PBEsol ΔSCF on r2SCAN+rVV10 geometries gives a C atom (in C6H5CoO; bonded to O and Co, and to 3 Ru of the surface) of reacted CoCp(CO)2 (split into C6H5CoO (on Ru) and CO (on Ru)) on clean Ru(0001) (θ = 0.99 nm⁻²) (remark: not checked against measurements; other products may be lower) a shift in carbon 1s binding energy from that of carbon bonded to oxygen and cobalt in dicarbonyl(cyclopentadienyl)cobalt vapour, once the work function of the surface without the adsorbate is added of -2.28 eV. r2SCAN ΔSCF on r2SCAN+rVV10 geometries predicts that a C atom (in C9H23HfN2O; bonded to 3 H and N; 3.9 Å above the adsorbate-free surface's top heavy atom) of the adsorbed product of the step O-Hf(NEtMe)3* + iPrOH → O-Hf(NEtMe)2(OiPr)* + HNEtMe (earlier: Hf(NEtMe)4 binds at O-H and loses NEtMe as HNEtMe) on OH-terminated α-cristobalite SiO₂(101) bearing 4.9 single Si–OH groups per square nanometer (θ = 0.61 nm⁻²) (remark: not checked against measurements; the product may have lower forms) has a XPS chemical shift of C 1s referenced to C bonded to 3 H and one N in TEMAHf vapor of -0.13 eV, an initial-state C 1s binding energy shift with respect to C bound to 3 H and N in gaseous TEMAH of 0.25 eV and a C 1s final-state shift vs. C bonded to 3 H and N in TEMAHf vapor of -0.38 eV. PBEsol ΔSCF on r2SCAN+rVV10 geometries predicts that a C atom (bonded to O and 2 C, and to O of the surface) of intact adsorbed hexafluoroacetylacetone (enol) on hydroxylated (-111) face of monoclinic-phase HfO₂ bearing 2.3 terminal and 2.3 bridging OH groups per square nanometer (θ = 0.76 nm⁻²) (remark: not checked against measurements; at best metastable, as a reacted form is lower; a bond of the surface opens) has a XPS chemical shift of C 1s referenced to C bound to O and 2 C in gaseous Hhfac, with bond lengths to heavy atoms of 1.31, 1.36 and 1.52 Å of -0.25 eV. r2SCAN ΔSCF on r2SCAN+rVV10 geometries gives a C atom (in C6MoO6; bonded to O and Mo; 2.2 Å above the adsorbate-free surface's top heavy atom; one of 4 alike) of reacted Mo(CO)6 (turned into C6H2MoNO6 (with NH2 from the slab, on Si)) on amorphous Si3N4 with 4.3 NH2 and 4.3 NH per nm² (coverage 0.86 per nm²) (remark: not checked against measurements; one small patch, and a learned potential made the glass; the surface is metastable, as it has a lower form; other products may be lower) a core-level C 1s binding-energy shift (relative to C bonded to O and Mo in gaseous hexacarbonylmolybdenum) of -2.64 eV, an initial-state part of the C 1s shift (relative to C bonded to O and Mo in gaseous hexacarbonylmolybdenum) of -1.61 eV and a final-state (screening) part of the C 1s shift (relative to C bonded to O and Mo in gaseous hexacarbonylmolybdenum) of -1.03 eV. r2SCAN ΔSCF on r2SCAN+rVV10 geometries predicts that a C atom (bonded to 3 H and N; one of 5 alike) of intact adsorbed HfCp(NMe2)3 on bare (-111) surface of monoclinic ZrO₂ (θ = 0.75 nm⁻²) (remark: not checked against measurements) has a ΔEB(C 1s) relative to C bound to one N and 3 H in gaseous (C5H5)Hf[N(CH3)2]3 of -0.50 eV, an initial-state contribution to ΔEB(C 1s), referenced to the C site with one N and 3 H neighbors in Hf(C5H5)(NMe2)3(g) of 0.70 eV and a C 1s binding energy shift due to final-state effects (reference: C attached to 3 H and one N in an isolated CpHf(NMe2)3 molecule) of -1.20 eV. RPBE ΔSCF on r2SCAN+rVV10 geometries gives a C atom (in C5MoO5; bonded to O and Mo, and to 3 W of the surface; C-O 1.39 Å, C-Mo 2.22 Å, C-surface W 2.12 to 2.23 Å) of the adsorbed product of the step Mo(CO)6 → Mo(CO)5* + CO* on clean W(110) (θ = 0.88 nm⁻²) (remark: not checked against measurements; the product may have lower forms) a C 1s core-level shift (work function of the adsorbate-free surface added) with respect to C bound to O and Mo in gaseous molybdenum hexacarbonyl of -4.10 eV. PBEsol ΔSCF on r2SCAN+rVV10 geometries gives a C atom (bonded to H and 2 C) of intact adsorbed acetylacetone (enol) on pristine α-Al₂O₃(0001) (θ = 0.73 nm⁻²) (remark: not checked against measurements; at best metastable, as a reacted form is lower; less sure, as electrons probably drifted into a level that the hole pulls down) a C 1s core-level shift with respect to the C bound to H and 2 C atoms in gaseous Hacac of 0.37 eV. RPBE ΔSCF on r2SCAN+rVV10 geometries predicts that a C atom (in CH3In; bonded to 3 H and In) of reacted InMe3 (split into CH3In (on Ir) and 2 × CH3 (on Ir)) on (2×2)-O_fcc/Ir(111) at θ_O = 0.25 (θ = 0.98 nm⁻²) (remark: not checked against measurements; other products may be lower) has a shift in carbon 1s binding energy from that of carbon bonded to 3 H and In in trimethylindium vapour, on adding the work function of the surface without the adsorbate of 0.06 eV. r2SCAN ΔSCF on r2SCAN+rVV10 geometries predicts that a C atom (in CH3Al; bonded to 3 H and Al) of the adsorbed product of the step AlMe2* → AlMe* + Me* (earlier: AlMe3 monomer dissociates at its bond to Me) on bare a-InGaZnO₄ surface (θ = 0.86 nm⁻²) (remark: not checked against measurements; one small patch, and a learned potential made the glass; the product may have lower forms) has a C 1s core-level shift with respect to C bound to 3 H and Al in gaseous TMA of 0.04 eV, an initial-state contribution to the C 1s core-level shift relative to C bonded to 3 H and Al in gas-phase AlMe3 of 1.15 eV and a final-state (screening) part of the C 1s shift (relative to C bonded to 3 H and Al in gaseous AlMe3) of -1.11 eV. r2SCAN ΔSCF on r2SCAN+rVV10 geometries gives a C atom (in C3H9Si; bonded to 3 H and Si; one of 3 alike) of the adsorbed product of the step SiMe3(NMe2) → SiMe3* + NMe2* on GaAs(110) (clean surface) (θ = 0.74 nm⁻²) (remark: not checked against measurements; the product may have lower forms) a C 1s core-level shift (CLS) from the C site with 3 H and one Si as nearest neighbors in an isolated DMATMS molecule of -0.72 eV, an initial-state shift ΔE_init(C 1s) relative to C bonded to 3 H and Si in a free Me3SiNMe2 molecule of 0.90 eV and a final-state component of the C 1s CLS vs C bonded to 3 H and Si in Me3SiNMe2(g) of -1.62 eV. PBEsol ΔSCF on r2SCAN geometries predicts that interstitial Ru in 4H-SiC in P63mc (4H polytype, charge -2, atom: C with 4 Si at 1.74 to 2.02 Å and 1 Ru at 2.09 Å, 2.1 Å from the defect) (remark: such values missed their lab check) has a C 1s binding energy shift with respect to the corresponding site in the pristine bulk of -0.99 eV and a C 1s XPS chemical shift vs. the mean of all carbon sites in the defect-free crystal of -0.97 eV. RPBE ΔSCF on r2SCAN+rVV10 geometries gives a C atom (bonded to H and 2 C, and to Mo of the surface) of intact adsorbed (benzene)(1,3-cyclohexadiene)ruthenium on Mo(110) with half a monolayer of O adsorbed at three-fold hollows in a (2×1) pattern (θ = 0.89 nm⁻²) (remark: not checked against measurements; partly dissociated, with a bond stretched by over 18%; at best metastable, as a reacted form is lower) a core-level C 1s binding-energy shift (relative to C bonded to H, 2 C and Ru in gaseous Ru(C6H6)(chd), 1.41, 1.42 and 2.24 Å from its heavy neighbours, after adding the adsorbate-free surface's work function) of -1.34 eV.